| Formula | Space group | System | Functional | Remark | A_iso(⁶⁹Ga) [MHz] | ⁶⁹Ga anisotropic hyperfine parameter b (A∥ = a + 2b) [MHz] |
|---|---|---|---|---|---|---|
| wurtzite GaN | P63mc | Si on Ga's site next to a vacancy of Ga, charge -1, spin 1/2, about C1 symmetry, nucleus: Ga with 4 N at 1.92 to 1.95 Å, 1.93 Å from the atom with the most spin | PBEsol on HSE06 geometries | the isotropic part lacks core polarization | -71.6 | 3.08 |